First-principles data

crystal, symmetry, method, remark, result
La3Co4Si4, Immm, PBE, -, net magnetic moment μ 0.04 Bohr magnetons per atom
MgAl2HfO6, R32, MACE-MPA-0 (machine-learned potential), without LO-TO splitting, highest-frequency Γ mode without LO–TO splitting 741 cm-1